* intermetallic BaPd2Ga (#59): r²SCAN+rVV10 theoretical density 7.52 g/cm³, formation energy with respect to competing phases 8 meV atom⁻¹, cohesive energy (E_coh) 4.25 eV atom⁻¹, D(EF) 0.32 per eV per atom
* BaMgSiO4 (#173): DFT-r2SCAN theoretical density 4.00 g/cm³, formation energy with respect to competing phases 22 meV atom⁻¹, cohesive energy (E_coh) 5.99 eV atom⁻¹
* intermetallic Ba6RhPt2 (#58): DFT-r2SCAN theoretical density 5.62 g/cm³, formation energy with respect to competing phases 15 meV atom⁻¹, cohesive energy (E_coh) 3.76 eV atom⁻¹, D(EF) 0.59 per eV per atom
* ZnSnSbP (#9): r²SCAN+rVV10 theoretical density 5.31 g/cm³, formation energy with respect to competing phases 24 meV atom⁻¹, cohesive energy (E_coh) 3.02 eV atom⁻¹
* NdZnAsO (#166): DFT-r2SCAN theoretical density 6.65 g/cm³, formation energy with respect to competing phases 11 meV atom⁻¹
* Li2MgGeTe4 (#121): DFT-r2SCAN theoretical density 4.16 g/cm³, formation energy with respect to competing phases 18 meV atom⁻¹, cohesive energy (E_coh) 2.95 eV atom⁻¹
* lithium barium tin telluride (Li2BaSnTe4) (#121): r²SCAN+rVV10 theoretical density 4.88 g/cm³, formation energy with respect to competing phases 2 meV atom⁻¹, cohesive energy (E_coh) 3.43 eV atom⁻¹
* bismuth scandium sulfide (BiSc3S6) (#15): r²SCAN+rVV10 theoretical density 3.88 g/cm³, formation energy with respect to competing phases 33 meV atom⁻¹, cohesive energy (E_coh) 5.09 eV atom⁻¹
* TaNiTe2 (Pmna): r²SCAN+rVV10 theoretical density 9.07 g/cm³, formation energy with respect to competing phases -4 meV atom⁻¹, cohesive energy (E_coh) 4.98 eV atom⁻¹, D(EF) 0.41 per eV per atom
* hafnium gallium phosphide (Hf4GaP) (#124): r²SCAN+rVV10 theoretical density 12.28 g/cm³, formation energy with respect to competing phases 30 meV atom⁻¹, cohesive energy (E_coh) 6.37 eV atom⁻¹, D(EF) 0.36 per eV per atom
* intermetallic ScOs2 (#194): DFT-r2SCAN theoretical density 14.26 g/cm³, formation energy with respect to competing phases -181 meV atom⁻¹, cohesive energy (E_coh) 7.18 eV atom⁻¹, D(EF) 0.88 per eV per atom
* La2AsI2 (#164): vdW-DF3-opt2 theoretical density 5.64 g/cm³, formation energy with respect to competing phases -32 meV atom⁻¹, D(EF) 0.38 per eV per atom
* copper cadmium indium sulfide (CuCd2InS4) (#82): r²SCAN+rVV10 theoretical density 4.82 g/cm³, formation energy with respect to competing phases 6 meV atom⁻¹, cohesive energy (E_coh) 3.41 eV atom⁻¹
* Sb4Te2Se (#166): DFT-r2SCAN theoretical density 6.02 g/cm³, formation energy with respect to competing phases 2 meV atom⁻¹, cohesive energy (E_coh) 2.60 eV atom⁻¹, D(EF) 0.04 per eV per atom
* WC-type TaN: DFT-r2SCAN theoretical density 15.03 g/cm³, formation energy with respect to competing phases 22 meV atom⁻¹, cohesive energy (E_coh) 7.71 eV atom⁻¹, D(EF) 0.03 per eV per atom [lab value: TaN (hexagonal): density = 13.7 g/cm³ (298 K); TaN (hexagonal, P-62m): cohesive energy = 7.8 eV per atom (atomization enthalpy at 298 K, thermochemical cycle)]
* Ba4As3 (I-43d): DFT-r2SCAN theoretical density 5.16 g/cm³, formation energy with respect to competing phases 46 meV atom⁻¹, cohesive energy (E_coh) 3.69 eV atom⁻¹, D(EF) 1.24 per eV per atom
* CaCN2 (#166): DFT-r2SCAN theoretical density 2.30 g/cm³, formation energy with respect to competing phases -453 meV atom⁻¹, cohesive energy (E_coh) 5.84 eV atom⁻¹ [lab value: density = 2.29 g/cm³ (given as specific gravity)]
* intermetallic MnCu3 (#221): DFT-r2SCAN theoretical density 8.23 g/cm³, formation energy with respect to competing phases 51 meV atom⁻¹, cohesive energy (E_coh) 3.72 eV atom⁻¹, D(EF) 0.45 per eV per atom
* CsAsSe3 (#4): DFT-r2SCAN theoretical density 4.22 g/cm³, formation energy with respect to competing phases -14 meV atom⁻¹, cohesive energy (E_coh) 2.85 eV atom⁻¹
* Cu2HgGeTeSe3 (#8): r²SCAN+rVV10 theoretical density 6.58 g/cm³, formation energy with respect to competing phases 25 meV atom⁻¹, cohesive energy (E_coh) 3.20 eV atom⁻¹, D(EF) 0.01 per eV per atom
* stannite Cu2HgSnSe4 (I-42m): r²SCAN+rVV10 theoretical density 6.51 g/cm³, formation energy with respect to competing phases 6 meV atom⁻¹, cohesive energy (E_coh) 3.23 eV atom⁻¹, D(EF) 0.01 per eV per atom [lab value: density = 6.514 g/cm³ (tetragonal, calculated from lattice parameters, X-ray)]
* dysprosium manganese oxide (DyMn2O6) (#162): DFT-r2SCAN theoretical density 6.10 g/cm³, formation energy with respect to competing phases 61 meV atom⁻¹, D(EF) 0.63 per eV per atom
* α-Ga4GeO8: DFT-r2SCAN theoretical density 5.65 g/cm³, formation energy with respect to competing phases 1 meV atom⁻¹, cohesive energy (E_coh) 4.94 eV atom⁻¹
* calcium nickel silicide (CaNi2Si2) (#139): DFT-r2SCAN theoretical density 4.69 g/cm³, formation energy with respect to competing phases -39 meV atom⁻¹, cohesive energy (E_coh) 4.80 eV atom⁻¹, D(EF) 0.54 per eV per atom